First-principles data

## InP:Cd (F-43m, N_Cd = 3.1×10²⁰ cm⁻³, 1.56% of In sites), neutral dopants in a periodic supercell, lattice constants fixed at the undoped r2SCAN+rVV10 values, without SOC
LAK on r2SCAN geometries results
remark: not checked against measurements
p/NA: 1

## inward diffusion of C at the Si-terminated PtSi(011) surface, axes b < a < c, 1.3 C atoms/nm², from its most stable site on the surface to that up to 2.37 Å deep
BEEF-vdW + harmonic transition-state theory on rescaled rev-vdW-DF2 geometries and vibrations results
remark: not checked against measurements; the saddle leads to a state with a displaced host atom
base-10 logarithm of the rate constant in s⁻¹ at 200 °C: -1.1
base-10 logarithm of the rate constant in s⁻¹ at 300 °C: 1.3
base-10 logarithm of the rate constant in s⁻¹ at 400 °C: 3.0

## [MoO2(H2PO4)2(H2O)2](aq), distorted octahedral, singlet, ligand bound by 2 phosphoryl O, protonated at phosphoryl O ×4; ligand, in any protonation state: phosphate
ωB97M-V/SMD//B3LYP-D4 with no outer waters results
IAO partial charge of Mo: 1.89 e
avg. IAO charge on a bound H2PO4 ligand: -0.53 e
average oxo ligand charge (IAO): -0.53 e
mean IAO partial charge on the H₂O ligands: 0.12 e
maximum hydrogen IAO charge: 0.448 e

## [TaF5(H2O)2](aq), capped octahedral, singlet
ωB97M-V/SMD//B3LYP-D4 with no outer waters results
highest occupied molecular orbital (HOMO) energy: -12.648 eV
ε_LUMO (orbital may be diffuse): 0.664 eV
solvation energy from a continuum solvent model: -151.8 kJ/mol
net dipole moment: 13.34 D

## amorphous InGaZnO_x (In/Ga/Zn molar ratio 1/3/2), Ga atom (neighbours O at 1.87, 1.88 and 1.89 Å; nearest metal Zn at 2.69 Å; 1.77 Å from the defect) with the most spin in its sphere at an O vacancy (charge +1; the missing O was bonded to 2 Ga and 2 Zn; nearest metals Zn at 1.4 Å, Ga at 1.8 Å, Zn at 2.3 Å, Ga at 2.3 Å and Ga at 3.4 Å)
HSE06 on r2SCAN geometries results
remark: a learned potential made the glass; this form is never the stable one in HSE06
s-orbital spin population in the atom's PAW sphere: 0.123 electrons
p component of the local spin magnetization in the PAW sphere: 0.117 electrons
d-projected spin population within the atomic PAW sphere: 0.009 electrons

## gas-phase reaction WOF4(OMe2) → WOF4 + Me2O
PBE0-D3(BJ) results
reactant W-O distance to the leaving group: 2.365 Å
total Wiberg-Mayer bond index to the leaving ligand: 0.18
relaxed force constant of the breaking bond: 67 N/m
atoms-in-molecules (AIM) charge on the leaving ligand in the reactant: 0.07 e
vertical electronic dissociation energy (unrelaxed fragments): 102 kJ/mol

## pair of neutral B and Ag atoms in vacuum, different orbitals for different spins, lowest state found
scalar-relativistic r2SCAN results
number of unpaired electrons (nα − nβ) at r = 0.4 Å: 2
number of unpaired electrons (nα − nβ) at r = 0.45 Å: 2
number of unpaired electrons (nα − nβ) at r = 0.5 Å: 2
number of unpaired electrons (nα − nβ) at r = 0.6 Å: 2
number of unpaired electrons (nα − nβ) at r = 0.7 Å: 0.00
number of unpaired electrons (nα − nβ) at r = 0.8 Å: 0.00

## dissociation of gas-phase TiFCl3⁺ into TiFCl2⁺ and Cl
ωB97M-V//ωB97X-D3(BJ) results
remark: not checked against measurements
dissociation energy at 0 K: 1.52 eV